DFT results

LaCuSiN in P4/nmm, no. 129 was studied in r2SCAN, where its unscreened plasma energy of free electrons equals 4.38 eV, its least unscreened plasma energy over polarisations equals 2.35 eV, its lowest plasmon equals 13.54 eV, its sunlight absorbed by an opaque piece equals 54 %, its daylight through a 10 nm film equals 46 % and its width of hyperbolic range equals 0.48 eV.
Within r2SCAN+rVV10, La4Ir2Te in R-3m is found to have a unscreened plasma energy of free electrons of 1.47 eV, a least unscreened plasma energy over polarisations of 1.10 eV, a lowest plasmon of 12.56 eV, a sunlight absorbed by an opaque piece of 52 %, a daylight through a 10 nm film of 47 % and a width of hyperbolic range of 0.00 eV.
Within r2SCAN+rVV10, Cs$_{2}$AgCuBr$_{4}$Cl$_{2}$ in I4/mmm, no. 139 is found to have a volume of 29.2 Å³ per atom.
KY(SO4)2 in P-3 was studied in r2SCAN, where its field gradient Vzz (S) equals -3.39 ×10²¹ V/m², its field gradient's asymmetry (S) equals 0.00, its quadrupole coupling size (S) equals 5.69 MHz and its highest NQR line (S) equals 2.84 MHz.
RbCdBrCl$_{2}$ in P4/mmm, no. 123 was studied in r2SCAN+rVV10 shifted to the HSE06 gap, where its refractive index at 589 nm (across c) equals 1.82 and its refractive index at 589 nm (along c) equals 1.87.
Cs2Pb(NO3)2Cl2 in I41/amd was studied in r2SCAN shifted to the HSE06 gap + spin-orbit coupling, where its refractive index at long wavelengths equals 1.81, its electronic permittivity equals 3.26, its refractive index at 589 nm equals 1.87, its birefringence at long wavelengths equals 0.043, its birefringence at 589 nm equals 0.076 and its Abbe number equals 16.
V$_{8}$Rh in I4/mmm, no. 139 was studied in r2SCAN, where its resistivity times mean free path along worst axis equals 10.4 ×10⁻¹⁶ Ω m² and its spin polarisation of current equals 4 %.
Within r2SCAN, Y$_{2}$Cu$_{2}$O$_{2}$SeS in P4mm, no. 99 is found to have a bulk over shear modulus of 2.31, a longitudinal sound speed of 5.03 km/s, a transverse sound speed of 2.64 km/s, a mean sound speed of 2.95 km/s, a Debye temperature of 350 K and a minimum lattice thermal conductivity of 0.91 W/(m K).
Within r2SCAN, NpOs$_{2}$Si$_{2}$ in I4/mmm, no. 139 is found to have an interband ε2 (0.5 eV) of 39, an interband ε2 (0.75 eV) of 36, an interband ε2 (1 eV) of 30, an interband ε2 (1.25 eV) of 21, an interband ε2 (1.5 eV) of 20 and an interband ε2 (2 eV) of 14.
C$_{4}$H$_{8}$CuF$_{2}$N$_{2}$O$_{2}$ in P2$_{1}$/c, no. 14 was studied in r2SCAN+rVV10, where its bulk modulus equals 18 GPa.
Within r2SCAN+rVV10, NaCeCuTe$_{3}$ in Cmcm, no. 63 is found to have a field gradient Vzz (Na) of -0.26 ×10²¹ V/m², a field gradient's asymmetry (Na) of 0.12, a quadrupole coupling size (Na) of 0.648 MHz, a highest NQR line (Na) of 0.325 MHz, a field gradient Vzz (Cu) of -0.31 ×10²¹ V/m² and a field gradient's asymmetry (Cu) of 0.54.
TaF$_{5}$ in Pnma, no. 62 was studied in r2SCAN+rVV10, where its gap slope with pressure equals -14.0 meV/GPa, its calculated gap slope with log volume equals 0.21 eV, its calculated least direct gap slope with log volume equals 0.07 eV and its hydrostatic bulk modulus equals 15.1 GPa.
RbK2CmV2O8 in P-3m1 was studied in r2SCAN, where its electron density of states mass equals 2.7 m_e, its effective density of conduction states at 300 K equals 1.1e+20 per cm³, its distance to the next conduction band of its spin equals 0.00 eV, its hole mass equals 9.5 m_e, its hole density of states mass equals 12 m_e and its effective density of valence states at 300 K equals 9.9e+20 per cm³.
Mg$_{2}$Pd$_{4}$InSb in R-3m, no. 166 was studied in r2SCAN, where its interband ε2 (3 eV) equals 11 and its interband ε2 (5 eV) equals 5.9.
Within r2SCAN+rVV10, Cs$_{2}$LaUSe$_{4}$ in P2/m, no. 10 is found to have an electron density of states mass of 0.46 m_e, an effective density of conduction states at 300 K of 7.9e+18 per cm³, a distance to the next conduction band of its spin of 0.03 eV, a distance to the conduction bottom of the other spin of 0.20 eV, a hole mass of 2.9 m_e and a hole density of states mass of 2.5 m_e.
Y$_{6}$NiSb$_{2}$ in P-62m, no. 189 was studied in r2SCAN+rVV10, where its site moments (Ni) equals 0.22 μB.